Within HSE06, the (001) surface of FeCu8 (I4/mmm) (3.5 Å film) (remark: not the ground state; doubtful: it includes the strain energy of another functional's geometry) is found to have a surface energy of 1.4 J/m2.